{"formula": "Co1 Cu2 Ni1", "sg": "P4mm", "case": "-2.4% biaxial strain in the (001) plane", "xc": "PBEsol", "net spin moment [μB/atom]": 0.5}
{"formula": "spinel Y2CdS4", "sg": "Fd-3m", "case": "at 0.5 GPa", "xc": "r2SCAN+D3(BJ)-ATM", "lowest Γ-point phonon frequency excluding acoustic modes (imaginary reported as negative) [cm⁻¹]": 57.90, "orientationally averaged electronic relative permittivity εr,∞": 5.561, "zero-frequency electronic refractive index (directional average)": 2.358, "refractive index difference ne − no": 0.000}
{"formula": "vanadium dioxide(B)", "sg": "C2/m", "xc": "LDA", "remark": "doubtful: differences from other cells or methods may come from unequal k-meshes, smearings or other settings", "highest spin moment of any atom [Bohr magnetons]": 0.758}
{"formula": "Co4 Ge1 Hg1 Mn2", "sg": "R-3m", "xc": "PBE", "D(E) averaged from about 0.2 eV below to about 0.2 eV above EF [states/eV per atom]": 0.769, "spin polarization around the Fermi energy [%]": 35.85, "highest spin moment of any atom [Bohr magnetons]": 2.948}